Compound, System, Functional, Remark, Energy referenced to the wurtzite film [meV per formula unit]
layered hexagonal (held flat) GaN with Ca on 8.33% of the cation sites and Si on 8.33% of the cation sites, "clamped to the wurtzite phase's (0001) plane at 0% biaxial strain, one quasi-random Ga40Ca4Si4N48 cell", DFT (PBEsol), not checked against measurements, 515.4